Within r2SCAN+rVV10 with HSE06 band edges, tetragonal PdS(101) contacted by orthorhombic HfSi(110) (remark: this method failed a lab check: a barrier's change between two metals on one substrate) is found to have an electron barrier of -0.131 eV and a hole barrier of 1.01 eV.
Within r2SCAN+rVV10 with HSE06 band edges, I4/mmm In(101) on F-43m ZnSe(110) (remark: this method failed a lab check: a barrier's change between two metals on one substrate) is found to have an electron barrier of 0.987 eV and a hole barrier of 1.35 eV. In the lab, In on ZnSe shows a Schottky barrier for electrons of 0.91 eV (300 K, n-type, highest reported value).
trigonal Cs2PtC2(10-10) contacted by hexagonal YGa2(10-11), lattice match 2 was studied in r2SCAN+rVV10 with HSE06 band edges (remark: this method failed a lab check: a barrier's change between two metals on one substrate), where its electron barrier equals 1.37 eV and its hole barrier equals 0.146 eV.
Within r2SCAN+rVV10 with HSE06 band edges, Pnnm NiSb2(010) on I4/mmm Rb2HgO2(110), fit 2 (remark: this method failed a lab check: a barrier's change between two metals on one substrate) is found to have an electron barrier of 0.579 eV and a hole barrier of 2.81 eV.
Within r2SCAN+rVV10 with HSE06 band edges, orthorhombic BaCl2(001) contacted by hexagonal YGa2(11-20) (remark: this method failed a lab check: a barrier's change between two metals on one substrate) is found to have an electron barrier of 1.96 eV and a hole barrier of 4.29 eV.
orthorhombic antiperovskite Ba3GeO(010) contacted by bcc K(100) was studied in r2SCAN+rVV10 with HSE06 band edges (remark: this method failed a lab check: a barrier's change between two metals on one substrate), where its electron barrier equals 0.0864 eV and its hole barrier equals 0.494 eV.
Within r2SCAN with HSE06 band edges, Ti on InGaP2(001) (remark: this method failed a lab check: a barrier's change between two contacts on one III–V crystal; this method failed a lab check: a barrier's change between two nitrides or other such compounds on Si or Ge) is found to have an electron barrier of 0.719 eV and a hole barrier of 1.01 eV.
Within r2SCAN+rVV10 with HSE06 band edges, pyrite-type PtAs2(110) contacted by fcc Cu(110), lattice match 2 (remark: this method failed a lab check: a barrier's change between two metals on one substrate) is found to have an electron barrier of 0.293 eV.
Within r2SCAN+rVV10 with HSE06 band edges, tetragonal TlInTe2(110) contacted by body-centered tetragonal In(101) (remark: this method failed a lab check: a barrier's change between two metals on one substrate) is found to have an electron barrier of 0.224 eV and a hole barrier of 0.689 eV.
β-Zr2N2S(0001) contacted by fcc Pt(111) was studied in r2SCAN+rVV10 with HSE06 band edges (remark: this method failed a lab check: a barrier's change between two metals on one substrate), where its electron barrier equals 0.187 eV and its hole barrier equals 1.24 eV.
Within r2SCAN with HSE06 band edges, Si(111) contacted by Fe3Ge is found to have an electron barrier of 0.579 eV and a hole barrier of 0.540 eV.
ZrSi2 on Si(110) was studied in r2SCAN with HSE06 band edges, where its electron barrier equals 0.498 eV and its hole barrier equals 0.621 eV. Experiment gives ZrSi2 on Si a Schottky barrier for electrons of 0.55 eV (n-type, doping below 1e17 cm-3) and a Schottky barrier for holes of 0.55 eV (p-type Si).
P42/mnm MoO2(101) on Fd-3m MgAl2O4(111) was studied in r2SCAN+rVV10 with HSE06 band edges (remark: this method failed a lab check: a barrier's change between two metals on one substrate), where its electron barrier equals 3.69 eV and its hole barrier equals 3.58 eV.
Within r2SCAN+rVV10 with HSE06 band edges, cubic NaCl(100) contacted by tetragonal Pd4Se(001) (remark: this method failed a lab check: a barrier's change between two metals on one substrate) is found to have an electron barrier of 2.67 eV and a hole barrier of 4.02 eV.
Within r2SCAN+rVV10 with HSE06 band edges, tetragonal CdSnAs2(110) contacted by cubic LaMg2(110) (remark: this method failed a lab check: a barrier's change between two metals on one substrate) is found to have an electron barrier of -0.341 eV and a hole barrier of 0.532 eV.
I4/mmm Mn2Au(001) on Fm-3m CaTe(100) was studied in r2SCAN+rVV10 with HSE06 band edges (remark: this method failed a lab check: a barrier's change between two metals on one substrate), where its electron barrier equals 0.683 eV and its hole barrier equals 1.34 eV.
Within r2SCAN+rVV10 with HSE06 band edges, rhombohedral CuGaO2(01-12) contacted by hexagonal Ti(10-10) (remark: this method failed a lab check: a barrier's change between two metals on one substrate) is found to have an electron barrier of 1.15 eV and a hole barrier of 1.29 eV.
Within r2SCAN+rVV10 with HSE06 band edges, orthorhombic Ag2SeO4(011) contacted by bcc Nb(110) (remark: this method failed a lab check: a barrier's change between two metals on one substrate) is found to have an electron barrier of 0.307 eV and a hole barrier of 1.73 eV.
orthorhombic TiP2S6(110) contacted by orthorhombic Y4C5(010) was studied in r2SCAN+rVV10 with HSE06 band edges (remark: this method failed a lab check: a barrier's change between two metals on one substrate), where its electron barrier equals 0.363 eV and its hole barrier equals 1.96 eV.
Within r2SCAN+rVV10 with HSE06 band edges, monolayer ZrS2 in contact with HfN(100) (remark: the sheet didn't stay whole; this method failed a lab check: a barrier's change between two contacts, against spectra) is found to have an electron barrier of 0.312 eV and a hole barrier of 1.67 eV.
Within r2SCAN+rVV10 with HSE06 band edges, the Os(0001)/HfO2(−111) (baddeleyite structure) interface is found to have an electron barrier of 2.18 eV.
Within r2SCAN+rVV10 with HSE06 band edges, monolayer HfSe2 in contact with IrO2(110) (remark: this method failed a lab check: a barrier's change between two contacts, against spectra) is found to have an electron barrier of 0.867 eV and a hole barrier of 0.269 eV.
cubic GeTe(100) contacted by tetragonal MoO2(001), lattice match 2 was studied in r2SCAN+rVV10 with HSE06 band edges (remark: this method failed a lab check: a barrier's change between two metals on one substrate), where its electron barrier equals 0.223 eV and its hole barrier equals 0.0587 eV.
P63/mmc PtSb(10-11) on Immm K2PtS2(011) was studied in r2SCAN+rVV10 with HSE06 band edges (remark: this method failed a lab check: a barrier's change between two metals on one substrate), where its electron barrier equals 1.35 eV and its hole barrier equals 1.05 eV.
rhombohedral InSe(0001) contacted by hexagonal Hf2S(0001) was studied in r2SCAN+rVV10 with HSE06 band edges (remark: this method failed a lab check: a barrier's change between two metals on one substrate), where its electron barrier equals 0.892 eV and its hole barrier equals 0.232 eV.
Within r2SCAN+rVV10 with HSE06 band edges, ilmenite-type CaSnO3(10-14) contacted by bcc Ta(110) (remark: this method failed a lab check: a barrier's change between two metals on one substrate) is found to have an electron barrier of 0.819 eV and a hole barrier of 3.98 eV.
Ge(111) contacted by Pd2Si was studied in r2SCAN with HSE06 band edges, where its electron barrier equals 0.667 eV and its hole barrier equals -0.0140 eV.
Within r2SCAN+rVV10 with HSE06 band edges, orthorhombic antiperovskite Sr3SiO(100) contacted by cubic LaZn(110) (remark: this method failed a lab check: a barrier's change between two metals on one substrate) is found to have an electron barrier of 0.638 eV and a hole barrier of 0.0457 eV.
Cmcm ZrSi2(010) on P-1 CaGe2O5(10-1), fit 3 was studied in r2SCAN+rVV10 with HSE06 band edges (remark: this method failed a lab check: a barrier's change between two metals on one substrate), where its electron barrier equals 1.42 eV and its hole barrier equals 3.25 eV.
Within r2SCAN+rVV10 with HSE06 band edges, rhombohedral MoS2(0001) contacted by orthorhombic PtGe(101) (remark: this method failed a lab check: a barrier's change between two metals on one substrate) is found to have an electron barrier of 0.434 eV and a hole barrier of 0.977 eV.
Within r2SCAN+rVV10 with HSE06 band edges, monolayer HfS2 in contact with Os(10-10) (remark: the sheet didn't stay whole; this method failed a lab check: a barrier's change between two contacts, against spectra) is found to have an electron barrier of 0.560 eV and a hole barrier of 1.49 eV.
tetragonal HfO2(001) contacted by cubic Nb3Pt(100) was studied in r2SCAN+rVV10 with HSE06 band edges (remark: this method failed a lab check: a barrier's change between two metals on one substrate), where its electron barrier equals 1.68 eV and its hole barrier equals 4.63 eV.